Computed values

Q: What does DFT (r2SCAN) give for the C_N–C_Si pair in beta-silicon nitride (charge +1, C1 symmetry) (remark: the structure may be metastable in r2SCAN)?
A: The mean distance from C to 3 N neighbours (for the defect's C nearest to N, 84-site cell, one k-point) is 1.528 Å, the C-C bond distance at the defect in a 84-site cell with one k-point is 1.685 Å and the total spin moment m_spin is 0 Bohr magnetons.